DFT results

| Compound | System | Method | Remark | Log10 of the equilibrium fractional coverage by the intact molecule, ignoring reactions (250 °C) |
|---|---|---|---|---|
| amorphous SiO2 surface with an OH density of 4.1 nm⁻² | bis(ethylbenzene)molybdenum adsorbed, A = 1.45 nm², P = 10 Pa | transition-state theory on HSE06-D3(BJ)//r2SCAN+rVV10 | not checked against measurements; one patch of a glass that a learned potential made; the slab has a lower form | -3.0 |
| Ru(0001) (clean surface) | dichlorobis(cyclopentadienyl)hafnium adsorbed on a full inhibitor layer of aniline (bound by aniline → C6H6N* + ½ H2; 1.9 per nm²), less one molecule per cell,, A = 1.57 nm², P = 10 Pa | transition-state theory on rev-vdW-DF2//r2SCAN+rVV10 | not checked against measurements; with estimated vibrations | -2.1 |